Crystal & Space group & Case & Method & Remark & Theoretical band gap [eV] & observed \\
\hline
orthorhombic MnFe2 & Fmmm & (0 0 1) face, 11.9 Å film & r²SCAN & - & 0.0 & - \\
orthorhombic LaPdGa2Si & Imm2 & (1 0 0) face, 8.4 Å film & r2SCAN+SOC & - & 0.0 & - \\
D022 niobium trialuminide & - & - & vdW-DF-cx & - & 0.0 & NbAl3 (phase not stated): band gap 0 eV (metallic, no gap) \\
trigonal In4PAsSb2 & P3m1 & (11-20) face, 11.0 Å film & HISS+SOC & - & 1.3 & - \\
tetragonal Sc2Ge & P4/nmm & (0 0 1) face, 22.3 Å film & HSE03 & - & 0.0 & - \\
monoclinic K2CdSnS4 & C2 & (1 0 0) face, 17.7 Å film & HISS & - & 3.4 & bulk K2CdSnS4 (monoclinic): band gap 2.2 eV \\
monoclinic BaCaZn & C2/m & (1 1 0) face, 8.5 Å film & HSE06 & - & 0.0 & - \\
Tl2HgSiTe4 & I-42m & (001) surface, 7.0 Å film & HISS & - & 0.0 & - \\
Zr3Au2Zn4 & - & (001)-oriented film, about 14 Å thick ({10-11} on the underlying hexagonal axes), with Mg for the outermost Zn & HSE12s & - & 0.0 & - \\
tetragonal Au4Si & I-42m & (1 1 0) face, 15.9 Å film & r2SCAN+SOC & - & 0.0 & - \\
HgGeSe & Pmn21 & (110) surface, 16.6 Å film & HSE06 & - & 0.2 & - \\
monoclinic Sc2Cu2Zn3 & C2/m & (1 0 0) face, 4.2 Å film & vdW-DF3-opt1 & - & 0.0 & - \\
tetragonal Ba6CaMg & I4/mmm & (1 0 0) face, 15.9 Å film & HSE12s & - & 0.0 & - \\
monoclinic Ta2CoSi2 & C2/m & (1 0 0) face, 16.8 Å film & r²SCAN & - & 0.0 & - \\
tetragonal Ni3InAl2 & P4/mmm & (1 1 0) face, 6.2 Å film & HSE06 & - & 0.0 & - \\
Fe3Co2Ni & P3m1 & (11-20) surface, 6.1 Å film & HSE06 & not the ground state & 0.0 & - \\
monoclinic TiNbSi4 & C2/m & (1 1 0) face, 10.2 Å film & rVV10 & - & 0.0 & - \\
monoclinic Al4N2AsP & Cc & - & HSE03 & - & 0.3 & - \\
tetragonal Pt8Te & I4/mmm & (0 0 1) face, 4.0 Å film & r2SCAN+SOC & - & 0.0 & - \\
La2Pd4P3 & I-4m2 & (100) surface, 6.2 Å film & mBEEF & - & 0.0 & - \\
Ti2Pt2InBi & I-42d & (110) surface, 4.4 Å film & HSE06 & - & 0.3 & - \\
CaMgY2 & - & (110)-oriented film, about 8 Å thick (on the ordered crystal's own axes), with Sr for the outermost Ca & HSE06 & - & 0.0 & - \\
tetragonal ZrTiAs & I4/mmm & - & HSE06 & - & 0.0 & - \\
tetragonal CoPt2Pd2 & I4/mmm & (1 1 0) face, 7.6 Å film & HSE06 & - & 0.0 & - \\